First-principles data

Formula; Space group; System; Theory; EA [eV]
cubic barium manganese tin oxide (Ba₄MnSn₃O₁₂); Im3̄m, #229; (211) facet, terminated by a half-occupied layer of O over Ba₂Sn₂O₂, from the bulk band edges; HSE06; 4.38
triclinic NaEu(C₂O₄)(SO₃)·3H₂O; P1̄, #2; (011̄) facet, terminated by a half-occupied layer of H over H, from the bulk band edges; r2SCAN+rVV10; 6.17
tetragonal barium manganese arsenide; I4/mmm, #139; (101) facet, terminated by a half-occupied layer of Ba over Mn, from the bulk band edges; HSE06; 1.70
orthorhombic rubidium calcium bromide; Pnma, #62; (001) facet, terminated by 2 Br over Br, from the bulk band edges; r2SCAN+rVV10; 2.02
triclinic CaLaFeSbO₆; P1, #1; (11̄1) facet, terminated by a half-occupied layer of O over FeSb, from the bulk band edges; r2SCAN+U; 2.30
monoclinic niobium vanadium oxide (NbVO₄); C2/m, #12; (001) facet, terminated by 2 O over V, from the bulk band edges; HSE06; 3.20
orthorhombic potassium trisulfide; Cmc2₁, #36; (010) facet, terminated by K over K and 2 S, from the bulk band edges; r2SCAN+rVV10; 1.67
monoclinic strontium thiocyanate; C2/c, #15; (001) facet, terminated by N over C, from the bulk band edges; HSE06; 2.53